First-principles data

Task: estimate the r2SCAN+rVV10 result for non-polar orthorhombic (Pbcn) HfO2 with Gd on 6.25% of the cation sites and F on 3.12% of the anion sites (stress-free, one quasi-random Hf30Gd2O62F2 cell).
Answer: effective coordination number of Gd 5.9, d_mean(Gd), bond length 2.261 Å, effective coordination number of Hf 5.8, d_mean(Hf), bond length 2.081 Å, effective coordination number of O 2.9 and d_mean(O), bond length 2.084 Å